{"formula": "uncovered (111) face of gold", "case": "Cl atom (in Cl4Mo; bonded to Mo; Cl-Mo 2.31 Å) of the adsorbed product of the step MoCl5 → MoCl4* + Cl*, coverage 0.86 × 10¹⁴ cm⁻²", "xc": "RPBE ΔSCF on r2SCAN+rVV10 geometries", "remark": "its lab check passed, but had no case like this; the real surface's full reconstruction is left out; the product may have lower forms", "Cl 2p3/2 binding energy (referenced to the Fermi level, calibrated to one measured line) [eV]": 197.88}
{"formula": "5-atom Pd cluster on the bare RuO₂(110) surface", "case": "not reacted with the substrate", "xc": "r2SCAN+rVV10", "remark": "this method missed its lab check; the slab's magnetism may be an artefact", "relative energy of the upright or heaped isomer with respect to the flat-lying isomer [eV]": -0.91}
{"formula": "amorphous In-Ga-Zn oxide (In:Ga:Zn = 1:4:1)", "case": "Ga atom (bonded to 5 O at 1.86 to 2.09 Å), defect-free, quenched sample 8", "xc": "r²SCAN", "remark": "such values missed their lab check; a learned potential made the glass", "C_Q(⁷¹Ga) [MHz]": 14.5, "electric-field-gradient (EFG) asymmetry η": 0.60}
{"formula": "bare AlN(10-10)", "case": "ordered monolayer of the carboxylic acid C7H6O2 (R-COOH → RCOO* + H*, R = phenyl, H* on a surface anion), 2.59 molecules per nm², 2 per cell", "xc": "rev-vdW-DF2", "remark": "this kind of calculation missed its lab check; such changes were mostly too negative", "ΔΦ (vacuum level shift, no band bending) [eV]": -1.62}
{"formula": "α-Ga2O3 (R-3c) with Ti on 6.25% of the Ga sites (2.6×10²¹ cm⁻³)", "case": "periodic array of neutral dopants, at the undoped r2SCAN lattice, site symmetry 1, no spin-orbit coupling", "xc": "LAK on r2SCAN geometries", "remark": "not checked against measurements; another form is close in energy, and other methods may prefer it", "mean energy of the second-lowest minority-spin Ti d level in the conduction band relative to the VBM [eV]": 6.62, "bottom of the second-lowest minority-channel Ti d state in the conduction band, referenced to the valence band top [eV]": 6.45, "E_top of the second-lowest minority-spin Ti-d resonance in the conduction band, relative to the valence-band maximum [eV]": 6.81, "filling of the second-lowest minority-channel Ti d resonance in the conduction band [%]": 0.0, "fraction on Ti of the second-lowest minority-spin Ti d level in the conduction band [%]": 68}
{"formula": "uncovered (110) face of tantalum", "case": "Cl atom (in AlCl2; bonded to Al, and to Ta of the surface) of the adsorbed product of the step AlCl3 → AlCl2* + Cl*, coverage 0.81 × 10¹⁴ cm⁻²", "xc": "r2SCAN ΔSCF on r2SCAN+rVV10 geometries", "remark": "not checked against measurements; the product may have lower forms", "Cl 2p3/2 binding energy shift relative to Cl bonded to Al in gas-phase AlCl₃ (work function of the adsorbate-free surface added) [eV]": -2.57, "Cl 2p3/2 BE shift, initial-state part (adsorbate-free surface WF added, reference: Cl bonded to Al in gas-phase AlCl₃) [eV]": 0.62, "Cl 2p3/2 BE shift due to final-state effects, referenced to Cl bound to Al in AlCl₃ vapor (WF of the adsorbate-free surface added to the BE) [eV]": -3.19}
{"formula": "HfO2", "sg": "Pca21", "case": "La on Hf's site next to La on Hf's site, charge -1, spin 1/2, about C1 symmetry, nucleus: Hf with 7 O at 2.03 to 2.23 Å, 2.23 Å from the atom with the most spin", "xc": "r2SCAN on HSE06 geometries", "remark": "this charge is never the stable one; the defect's images may have set the spin's place; the electron may be partly the host's own; the isotropic part lacks core polarization", "¹⁷⁷Hf Fermi contact hyperfine interaction [MHz]": -8.80, "¹⁷⁷Hf anisotropic hyperfine parameter b (A∥ = a + 2b) [MHz]": 0.27}
{"formula": "clean (110) surface of In₀.₅Ga₀.₅As", "case": "recoil ejection of Ga from the surface, Ga knocked outward at 0° to the surface normal, starting 0.84 Å below the highest atom, 3 Ga-As bonds to the substrate, 1.46 nm² supercell at 0 K", "xc": "r2SCAN molecular dynamics", "remark": "not checked against measurements; from the kinematics of one elastic head-on hit from behind, so not a sputtering threshold", "He ion energy at which the maximum energy transfer equals the threshold recoil energy [eV]": 31.0, "Ne ion energy at which the maximum energy transfer equals the threshold recoil energy [eV]": 9.15, "Ar ion energy at which the maximum energy transfer equals the threshold recoil energy [eV]": 6.88, "Kr ion energy at which the maximum energy transfer equals the threshold recoil energy [eV]": 6.42, "Xe ion energy at which the maximum energy transfer equals the threshold recoil energy [eV]": 7.03, "minimum electron kinetic energy needed to reach the recoil threshold [keV]": 173}
{"formula": "gaseous Nb(SH)5", "case": "name: pentakis(sulfanyl)niobium", "xc": "G0W0@ωB97X-D3(BJ)//ωB97X-D3(BJ)", "remark": "not checked against measurements", "binding energy of the occupied level numbered 7 from the HOMO, degenerate sets counted once [eV]": 11.8, "binding energy of the occupied level numbered 8 from the HOMO, degenerate sets counted once [eV]": 13.5, "binding energy of the occupied level numbered 9 from the HOMO, degenerate sets counted once [eV]": 14.2, "binding energy of the occupied level numbered 10 from the HOMO, degenerate sets counted once [eV]": 14.7, "binding energy of the occupied level numbered 11 from the HOMO, degenerate sets counted once [eV]": 21.9, "binding energy of the occupied level numbered 12 from the HOMO, degenerate sets counted once [eV]": 22.4}
{"formula": "interstitial O transport along the Σ3 (111)[1-10] symmetric tilt grain boundary of CsCl-prototype IrAl", "xc": "r²SCAN", "remark": "not checked against measurements; some host atoms leave their sites in the lowest form", "diffusion barrier along [1-10] [eV]": 0.68, "diffusion barrier along [11-2] [eV]": 0.68, "migration barrier along the easiest direction, referenced to bulk [eV]": 0.42}
{"formula": "hafnon (hafnium silicate)", "case": "substitutional Ni on the Hf site, net charge -1, electron spin 3/2, roughly Cs local symmetry", "xc": "DD-PBE0 on HSE06 geometries", "total spin population on the Hf atoms [electrons]": 0.00, "total spin population on the Ni atoms [electrons]": 2.21, "total spin population on the O atoms [electrons]": 0.77, "total spin population on the Si atoms [electrons]": 0.02}
{"formula": "perovskite-phase CaTiO₃ with 1 bismuth and 1 sodium co-substituted for calcium in every 8 formula units", "case": "lowest-energy ordering sampled, stress-free Pm structure, pseudocubic axes labeled so that a ≤ b ≤ c", "xc": "r2SCAN+rVV10", "remark": "this method missed its lab check; the perovskite cell's tilts and polarity may come from its cation order; the cell is polar, so this may be a frozen ferroelectric's response", "soft-mode frequency along the a axis [cm⁻¹]": 59, "soft-mode frequency along the b axis [cm⁻¹]": 67, "polar soft-mode frequency ωSM along c [cm⁻¹]": 67, "relative contribution of the soft mode to the lattice dielectric constant along a": 0.30, "fraction of the b-axis ionic permittivity due to the soft mode": 0.28, "soft-mode share of the c-axis lattice permittivity": 0.20}
{"formula": "2H-molybdenum disulfide", "case": "substitutional C on the S site, 2H polytype, at the measured lattice, charge -1, C3v symmetry, local vibrational mode: the highest of 2, 2-fold degenerate", "xc": "r²SCAN", "harmonic vibrational frequency [cm⁻¹]": 590, "harmonic vibrational wavenumber (fewer displacements, as in the comparison of functionals) [cm⁻¹]": 594, "ω_harm (¹²C → ¹³C at the defect's C) [cm⁻¹]": 569}
{"formula": "indium arsenide", "sg": "F-43m", "case": "strained along the (110) plane normal, no lateral cell relaxation", "xc": "r²SCAN", "In-As bond length (most elongated bond of this type) under a tensile strain of 15% [angstrom]": 2.874, "In-As bond length (most elongated bond of this type) under a tensile strain of 18% [angstrom]": 2.927, "In-As bond length (most elongated bond of this type) under a tensile strain of 21% [angstrom]": 2.983, "In-As bond length (most elongated bond of this type) under a tensile strain of 24% [angstrom]": 3.047, "In-As bond length (most elongated bond of this type) under a tensile strain of 27% [angstrom]": 3.110, "In-As bond length (most elongated bond of this type) under a tensile strain of 30% [angstrom]": 3.173}
{"formula": "Al₈SbAs₇", "sg": "F-43m", "case": "K interstitial, ordered alloy", "xc": "HSE06", "remark": "a lower state may be missing; this method missed its lab check", "highest stable charge q [e]": 1, "minimum stable charge state [e]": 0.00}
{"formula": "amorphous HfO2 on monolayer WSe2", "case": "Se atom (bonded to 1 O at 1.72 Å and 3 W at 2.49 to 2.54 Å; 1.7 Å from the defect's centre; 1.4 Å into the monolayer WSe2 from the interface) at an O dangling bond (backed by one Hf) (charge +1; 0.3 Å into the amorphous HfO2 from the interface) in a stack", "xc": "r2SCAN ΔSCF on HSE06+D3(BJ) geometries", "remark": "atoms' shifts narrowly missed their lab check; one small model of the interface; includes a wider rearrangement of the stack; atoms move off their sites", "Se 3d BE shift with respect to the mean line of pristine 1L WSe₂ [eV]": 1.99}
{"formula": "the transition state for diffusion of O into the Ir(111) surface", "case": "the most weakly bound atom of an adsorbed layer of 15.5 O atoms/nm² (9 per cell), with the others left on the surface, between its most stable site up to 2.15 Å deep and that 2.15 to 4.3 Å deep", "xc": "rev-vdW-DF2", "remark": "the saddle leads to a state with a displaced host atom", "O height above the topmost atoms of the clean surface [angstrom]": -1.73, "distance between O and the closest Ir atom [angstrom]": 1.85, "shortest distance from this oxygen atom to another oxygen atom of the layer [angstrom]": 3.10, "Bader net atomic charge Q(O) [e]": -0.85}
{"formula": "amorphous TeO2", "case": "reaction Te-O + H2O → Te-OH + H-O of one molecule with one Te-O bond, mean over 3 typical bonds", "xc": "r2SCAN+rVV10", "remark": "this method missed its lab check on reaction energies; a learned potential made the glass; many such bonds gave no path; at some sites the attacked bond doesn't fully break", "reaction energy relative to the gas-phase molecule and the pristine glass (negative = exothermic) [eV]": 0.15}
{"formula": "beta-Ga2O3", "sg": "C2/m", "case": "Li on Ga's site, charge -1, spin 1/2, on the Ga site with 4 O at a mean 1.84 Å, about Cs symmetry, nucleus: O with 2 Ga at 2.01 Å and 1 Li at 2.03 Å, with the most spin", "xc": "HSE06", "¹⁷O principal hyperfine coupling constant (smallest in magnitude) [MHz]": 85.1, "intermediate-magnitude principal value of the ¹⁷O hyperfine tensor [MHz]": 87.6, "oxygen-17 hyperfine interaction tensor eigenvalue farthest from zero [MHz]": -315, "core-polarization contribution to the ¹⁷O isotropic hyperfine coupling constant [MHz]": 114}
{"formula": "Al₂O₃ (bulk)", "sg": "R-3c", "case": "etch reaction 1/2 Al2O3(s) + 3 HCl(g) + NMe3(g) → AlCl3(NMe3)(g) + 1.5 H2O(g)", "xc": "ωB97M-V//r2SCAN+rVV10", "remark": "only r2SCAN+rVV10 has a lab check's verdict", "overall reaction energy per removed atom [eV]": -0.37}
{"formula": "clean (100) surface of TiN", "case": "C atom (in C4H10O3P; bonded to 3 H and C) of reacted BuPO3H2 (split into C4H10O3P (on Ti) and H (on Ti)), coverage 0.56 × 10¹⁴ cm⁻²", "xc": "PBEsol ΔSCF on r2SCAN+rVV10 geometries", "remark": "not checked against measurements; other products may be lower; the hole is probably overscreened in this small cell; a charge-transfer final state, so the main line may lie higher", "core-level C 1s binding-energy shift (relative to C bonded to 3 H and C in gaseous BuPO3H2, after adding the adsorbate-free surface's work function) [eV]": -1.57}
{"formula": "SiO₂/Si(001) interface (model 3)", "case": "Si dangling bond (backed by three Si, a centre of the Pb family) near the interface, 0.9 Å into the Si from interface 1, total charge 0, reaction: Si-H + NH3 → Si-NH2 + H2", "xc": "HISS + transition-state theory with a kT/h prefactor", "remark": "one path at one site in one model; not checked against measurements", "order of magnitude, log10(k/s⁻¹), of the forward rate with zero-point vibrational energy correction at 125 °C": -4.4, "order of magnitude, log10(k/s⁻¹), of the forward rate with zero-point vibrational energy correction at 400 °C": 2.9, "log10 of the ZPE-corrected reverse rate constant in s⁻¹ at 125 °C": -3.6, "log10 of the ZPE-corrected reverse rate constant in s⁻¹ at 400 °C": 3.4}
{"formula": "an extra Ir atom in amorphous SrTiO3", "case": "charge -1, Fermi level at mid-gap, mean over cells' lowest sites", "xc": "r²SCAN", "remark": "not checked against measurements; a learned potential made the glass", "solution energy with respect to elemental bulk Ir [eV]": 3.69, "E_sol (ref. free Ir atom) [eV]": -3.41}
{"formula": "gaseous LaO", "case": "name: lanthanum monoxide", "xc": "binary-encounter-Bethe (BEB) theory on G0W0 levels//ωB97X-D3(BJ)", "remark": "not checked against measurements", "total electron-impact ionization cross section at the peak [Å²]": 9.07, "electron energy E_max at peak ionization cross section [eV]": 58}
{"formula": "clean monoclinic WO₃(001)", "case": "reaction H2 → H* + H* (dissociative adsorption), in-plane supercell area 1.08 nm²", "xc": "r2SCAN+rVV10", "remark": "this method missed its lab check on barriers", "activation barrier from the adsorbed state [eV]": 1.00, "transition-state energy relative to the separated reactants [eV]": 0.82, "activation energy of the reverse reaction [eV]": 0.02, "overall kinetic barrier (largest cumulative energy climb between any state and a later one) [eV]": 1.00}
{"formula": "V-doped InGaZnO₄ (R3m, 11.1% of Zn sites substituted, 1.4×10²¹ cm⁻³)", "case": "crystal with separate Ga and Zn layers, neutral dopants in a periodic supercell, undoped r2SCAN lattice parameters, without SOC", "xc": "LAK on r2SCAN geometries", "remark": "not checked against measurements", "EF − EC (rigid-band approximation, undoped host at the same electron concentration) [eV]": 1.309, "N(EF) of the undoped host with rigid bands filled to the same electron concentration [per eV per cm³]": 2.1e+21}
{"formula": "zincite (zinc oxide)", "case": "substitutional Mo on the Zn site, charge +2, spin 1, about C3v symmetry, nucleus: Zn with 4 O at 1.92 to 2.13 Å, 3.05 Å from the atom with the most spin, mean of 3 alike", "xc": "HSE06", "⁶⁷Zn quadrupolar coupling constant CQ [MHz]": 33.5, "EFG asymmetry (Vxx − Vyy)/Vzz": 0.18, "N↑ − N↓ in the atom's Voronoi cell [electrons]": 0.007, "s-projected spin magnetization within the atom's PAW sphere [electrons]": 0.004, "local p-channel spin population (PAW-sphere projection) [electrons]": 0.001, "integrated d spin density inside the atomic PAW sphere [electrons]": 0.002}
{"formula": "strontium- and zirconium-codoped wurtzite AlN, with 25% and 25% of cation sites occupied, respectively", "case": "fully relaxed, one Al₂₄Sr₁₂Zr₁₂N₄₈ SQS, lowest unconstrained polarization switching pathway found for 48 f.u.", "xc": "HSE06 on r2SCAN+rVV10 geometries", "computed bandgap energy (at the transition state) [eV]": 2.63}
{"formula": "amorphous Si₃N₄ surface terminated with 4.3 NH₂ and 4.3 NH groups per nm²", "case": "band of the Si-N stretch of NH2 bonded to Si (mixed with the motion of the slab's own bonds; the higher in wavenumber of 2 such; one mode per cell) at the reacting site after the step N-H* + HfCl4 → N-HfCl3* + HCl, 1.2 nm² per periodic cell", "xc": "PBEsol", "remark": "one small patch, and a learned potential made the glass; the product may have lower forms", "mean length of the bonds involved in the stretch [angstrom]": 1.704}
{"formula": "the reaction HCOOH* → COOH* + H* on Ru(10-15) precovered with 2.2 tmm per nm²", "case": "1.35 nm² cell, tmm: trimethylenemethane", "xc": "harmonic transition-state theory on RPBE//rev-vdW-DF2", "remark": "the layer rearranges into a lower form than its reference; an adsorbed state may be short-lived; the layer has a lower arrangement that the search missed; the barrier may be too high, as the path starts above the reactants' lowest state; counts from the reactant's rearranged layer; the top may be too high, as its layer is in a higher form than the reactant's; the search may have missed a lower arrangement of the layer", "log10 k_fwd (s⁻¹) at 200 °C": 8.7, "log10 k_fwd (s⁻¹) at 300 °C": 9.5, "log10 k_fwd (s⁻¹) at 400 °C": 10.0}
{"formula": "a (001) superlattice of perovskite BaTiO3 and BaZrO3", "case": "2 and 2 cation planes in turn, stress-free, space group Pnc2, pseudocubic axes a ≤ b, single domain at 0 K and fixed strain", "xc": "LDA", "remark": "the same calculation in r2SCAN+rVV10 missed its lab check; the cell is polar, so this may be a frozen ferroelectric's response", "orientationally averaged static dielectric constant": 40.3, "out-of-plane εs": 55.9, "static dielectric constant ε0 in the a direction": 32.6, "static dielectric constant along b": 32.6, "εc(0)": 55.9}
{"formula": "AuSn", "sg": "P63/mmc", "case": "NiAs-type structure, in tension along [0001], other stresses relaxed", "xc": "r²SCAN", "remark": "not checked against measurements", "nominal tensile strain at the stress maximum [%]": 6.6}